Calculated properties

We ran BEEF-vdW on substitutional Pb on the Sn site (next to 6 S) in SnNbS3Se (space group P3m1) (site fraction 1/6) and found that its N(E) within ~0.4 eV of EF is 0.386 states/eV per atom. We ran WC on a (010)-oriented Ni4Pt3 surface (space group Immm) (7.1-Å-thick slab) and found that its total magnetic moment per atom is 0.57 Bohr magnetons per atom. When the (100) surface of Pd3Au3Cu2 (space group Immm) (3.9 Å film) is calculated with r2SCAN+SOC (remark: doubtful: it includes the strain energy of another functional's geometry), the specific surface energy is 1.61 J m-2. When TaVO4 (space group C2/m) is calculated with mBEEF, the largest single-site spin moment (m_max) is 1.905 μB.